crystal & system & theory & remark & nuclear quadrupole coupling constant C_Q of ¹⁷O [MHz] & η (EFG) \\
\hline
amorphous InGaZnO4 & O atom (of a hydroxyl; neighbours Ga at 1.91 Å (which has 5 O), In at 2.27 Å (6 O), In at 2.57 Å (6 O); H at 0.982 Å; 0.98 Å from the defect) at interstitial H (charge +1; as a hydroxyl; nearest metals Ga at 2.4 Å, In at 2.5 Å, In at 2.7 Å, In at 2.9 Å and In at 3.0 Å) & r²SCAN & such values missed their lab check; a learned potential made the glass; the sign means little, as η is near 1 & -4.95 & 0.94 \\